Within r2SCAN meta-GGA, MnP-type nickel monosilicide (+2% equibiaxial strain in (001)) is found to have a density of electronic states g(E) within roughly 0.2 eV on either side of the Fermi level of 0.240 states/eV per atom, an E_strain of 9.947 meV atom⁻¹ and an average of the two in-plane principal stresses (tension taken as positive) of 6.356 GPa.

Within RPBE, SnZnTe2 in R-3m (at 3 GPa) is found to have a density of electronic states g(E) within roughly 0.2 eV on either side of the Fermi level of 0.263 states/eV per atom and a mean carrier speed at the Fermi energy of 6.847 10⁵ m/s.

Within DFT-LDA, C₃Ge₅ in Cm, No. 8 (-1.5% equibiaxial strain in (001)) is found to have a density of electronic states g(E) within roughly 0.2 eV on either side of the Fermi level of 0.136 states/eV per atom.

Within r2SCAN meta-GGA, Ca₂Ge₄HfMg₂Sc in Amm2, No. 38 is found to have a density of electronic states g(E) within roughly 0.2 eV on either side of the Fermi level of 0.325 states/eV per atom.

Within r2SCAN meta-GGA, Ba₂O₆RuTa in P4/mmm, No. 123 is found to have a density of electronic states g(E) within roughly 0.2 eV on either side of the Fermi level of 0.208 states/eV per atom, a spin polarization P close to the Fermi level of -76.78 % and a highest spin magnetic moment among all atomic sites of 0.831 Bohr magnetons.

Within DFT (PBE), CoTe₂Zn in P3m1, No. 156 (-1.5% equibiaxial strain in (112̄0)) (remark: doubtful) is found to have a density of electronic states g(E) within roughly 0.2 eV on either side of the Fermi level of 0.549 states/eV per atom and a spin polarization P close to the Fermi level of -15.05 %.

CuGeO₂ in Cmc2₁, No. 36 was studied in rev-vdW-DF2, where its density of electronic states g(E) within roughly 0.2 eV on either side of the Fermi level equals 0.306 states/eV per atom.

Within TPSS, BaTe₃Zr in P6₃/mmc, No. 194 is found to have a density of electronic states g(E) within roughly 0.2 eV on either side of the Fermi level of 0.386 states/eV per atom.